Computed values

## rhombohedral Y8Si3SeS4 (No. 166)
r2SCAN results
permittivity at 633 nm (ε1): 4.4
permittivity at 633 nm (ε2): 9.2

## rhombohedral BaSrPdGa (No. 160)
r2SCAN+rVV10 results
permittivity at 633 nm (ε1): -6.6
permittivity at 633 nm (ε2): 8.5